DFT results

## Si₂V (P6₂22), migration of the H interstitial, highest saddle point along the three-dimensional migration path, H adjacent to 2 Si and 1 V
r2SCAN results
lower H vibrational frequency ħω normal to the jump path in a rigid host lattice: 197 meV
energy ħω of the higher of the two H modes transverse to the diffusion path (frozen lattice): 231 meV

## rocksalt MgO, (V_Mg + V_O) complex, q = +1, S = 1/2, near-C4v symmetry
DD-PBE0 on HSE06 geometries results
spin population summed over all Mg atoms: -0.01 electrons
spin population summed over all O atoms: 1.01 electrons

## lanthanum-doped wurtzite AlN (4.17% of cation sites), stress-free, Al₄₆La₂N₄₈ SQS supercell, one configuration
r2SCAN results
remark: the same calculation in HSE06 missed its lab check
calculated energy gap (counting any defect levels): 4.0 eV

## amorphous gallium-zinc oxide (1:1 Ga:Zn), O atom (neighbours Ga at 1.83 Å (which has 4 O), Zn at 1.94 Å (4 O), Zn at 2.02 Å (4 O); 3.4 Å from the defect) at an O vacancy (charge 0; the missing O was bonded to 1 Ga and 3 Zn; nearest metals Ga at 1.6 Å, Zn at 1.8 Å, Zn at 2.5 Å, Zn at 2.7 Å and Ga at 3.6 Å)
r2SCAN ΔSCF results
remark: not checked against measurements; a learned potential made the glass
O 1s core-level binding energy shift relative to the O average in the defect-free film: -1.11 eV